Computed values

1. the gas-phase ligand exchange MoO2I2 + TiCl4 → MoO2ClI + TiCl3I: r2SCAN-D4//ωB97X-D3(BJ) (remark: not checked against measurements) enthalpy change at 298 K from the separated reactants to the singlet activated complex of step 2 of 2 33.8 kJ/mol
2. reaction of Nb(OH)₃Cl₂ with H₂O to form Nb(OH)₄Cl and HCl in the gas phase: PW6B95-D3(BJ)//ωB97X-D3(BJ) (remark: the same calculation in ωB97M-V missed its lab check on activation energies; DFT didn't confirm the whole path) enthalpy change at 298 K from the separated reactants to the singlet activated complex of step 1 of 2 -1.2 kJ/mol
3. the gas-phase oxygen transfer Rh(MeCp) + N2O → RhO(MeCp) + N2: PW6B95-D3(BJ)//ωB97X-D3(BJ) (remark: the same calculation in ωB97M-V missed its lab check on activation energies; spin-contaminated; part of the path wasn't followed, so the barrier may be higher; a far lower saddle may exist) enthalpy change from the separated reactants to the singlet activated complex at 298 K 6.2 kJ/mol
4. Co(CH₂CHCH₂)(CO)₃ + AlI₃ → CoI(CO)₃ + Al(CH₂CHCH₂)I₂ (gas-phase ligand exchange): PBE0-D3(BJ)//ωB97X-D3(BJ) (remark: not checked against measurements) enthalpy change at 298 K from the separated reactants to the singlet activated complex of step 1 of 2 8.4 kJ/mol
5. gas-phase oxidative addition Ru(Me-amd)2(CO) + HI → RuH(Me-amd)2I(CO), Me-amd: N,N'-dimethylacetamidinate: PBE0-D3(BJ)//ωB97X-D3(BJ) (remark: the same calculation in ωB97M-V missed its lab check on activation energies) enthalpy change at 298 K from the separated reactants to the singlet activated complex of step 2 of 2 -69.0 kJ/mol
6. the gas-phase oxidative addition Co(CH2CHCH2)(CO)2 + HI → CoH(CH2CHCH2)I(CO)2: r2SCAN-D4//ωB97X-D3(BJ) (remark: the same calculation in ωB97M-V missed its lab check on activation energies) enthalpy change at 298 K from the separated reactants to the singlet activated complex of step 2 of 2 -27.9 kJ/mol
7. gas-phase ligand exchange Ir(hfac)(CO)2 + Zn(C2H5)2 → Ir(C2H5)(CO)2 + Zn(C2H5)(hfac), hfac: hexafluoroacetylacetonate: PBE0-D3(BJ)//ωB97X-D3(BJ) (remark: not checked against measurements; DFT didn't confirm the whole path; part of the path wasn't followed, so the barrier may be higher) enthalpy change from the separated reactants to the singlet activated complex at 298 K 18.3 kJ/mol